Computed values

MnCoPt (P3m1); MACE-MPA-0 (machine-learned potential) (remark: doubtful); G_H: 70.66 GPa; E_Hill: 185.6 GPa; ν_VRH: 0.314; polycrystalline longitudinal elastic wave velocity v_l: 4.515 km s⁻¹; transverse sound velocity v_t of the polycrystalline aggregate: 2.353 km s⁻¹; θ_D from elastic constants: 330.0 K
HgSTeZn (R3m, No. 160); PET-OMat-S (machine-learned potential); G_H: 15.51 GPa; E_Hill: 41.42 GPa; elastic stiffness constant C11: 56.84 GPa; elastic stiffness constant C12: 26.84 GPa; elastic stiffness constant C13: 32.53 GPa; elastic stiffness constant C33: 92.39 GPa
α-BiLi; SevenNet-0 (machine-learned potential); G_H: 8.79 GPa; E_Hill: 24.26 GPa; elastic stiffness constant C11: 62.86 GPa; elastic stiffness constant C12: 42.48 GPa; elastic stiffness constant C13: 20.49 GPa; elastic stiffness constant C33: 35.38 GPa
Ir3O8Ti (Cmmm, No. 65); SevenNet-0 (machine-learned potential); G_H: 66.85 GPa; E_Hill: 183.9 GPa
body-centered tetragonal zinc(II) oxide; DFT (PBEsol); G_H: 35.64 GPa; E_Hill: 98.24 GPa; elastic stiffness constant C11: 151.4 GPa; elastic stiffness constant C12: 109.3 GPa; elastic stiffness constant C13: 123.1 GPa [experimental value: ZnO (P63mc): shear modulus = 44.2 GPa, Young's modulus = 120 GPa (303 K)]
Hg3S2Se (P3m1, No. 156); Stillinger-Weber (force field); G_H: 22.21 GPa; E_Hill: 59.55 GPa; elastic stiffness constant C11: 93.89 GPa; elastic stiffness constant C12: 49.15 GPa; elastic stiffness constant C13: 44.26 GPa; elastic stiffness constant C33: 97.90 GPa
GeHfN2 (P4/mmm, No. 123); SevenNet-0 (machine-learned potential); G_H: 68.14 GPa; E_Hill: 186.0 GPa; elastic stiffness constant C11: 332.1 GPa; elastic stiffness constant C12: 194.3 GPa; elastic stiffness constant C13: 155.0 GPa; elastic stiffness constant C33: 395.4 GPa
CdZnTe2 (P3m1); PW91; G_H: 14.35 GPa; E_Hill: 38.25 GPa; elastic stiffness constant C11: 56.49 GPa; elastic stiffness constant C12: 31.03 GPa; elastic stiffness constant C13: 24.08 GPa